Formula  Symmetry  System  Functional  Result
Ga7AlAs8  F-43m  interstitial Cr, an ordered alloy  r2SCAN meta-GGA  distance from the Cr atom to its nearest neighbour, As (charge +1) 2.53 Å
Al2SbAs  P-4m2  Cr on Al's site, an ordered alloy  r2SCAN+rVV10  distance from the Cr atom to its nearest neighbour, As (charge +1) 2.45 Å; displacement of the Cr atom from the lattice site (charge +1) 0.18 Å; distance from the Cr atom to its nearest neighbour, As (charge 0) 2.47 Å; displacement of the Cr atom from the lattice site (charge 0) 0.27 Å; distance from the Cr atom to its nearest neighbour, As (charge -1) 2.52 Å; displacement of the Cr atom from the lattice site (charge -1) 0.16 Å
Al3InAs4  P-43m  Cr_i, an ordered alloy  r2SCAN meta-GGA  distance from the Cr atom to its nearest neighbour, As (charge +2) 2.54 Å